RbAgRuCl₆ (#149) by MACE-MPA-0 (machine-learned potential) => ΔH_f -0.97 eV/atom
LaRuSbO₆ (#149) by optPBE-vdW => ΔH_f -2.09 eV/atom
SrCoCuGe₂ (#119) by MACE-MPA-0 (machine-learned potential) => ΔH_f -0.34 eV/atom
W₃Pt₂Ni (#123) by LDA => ΔH_f -0.16 eV/atom
CuGa₄AlTe₈ (#111) by PBEsol+D3 (remark: doubtful: it includes the strain energy of another functional's geometry) => ΔH_f -0.25 eV/atom
ordered PbZr₀.₅Ti₀.₅O₃ (#225) by r2SCAN => ΔH_f -2.64 eV/atom
PdCu₂Al (#123) by r2SCAN => ΔH_f -0.41 eV/atom
C₈H₄I₂O₂ (#15) by rVV10 => ΔH_f -0.14 eV/atom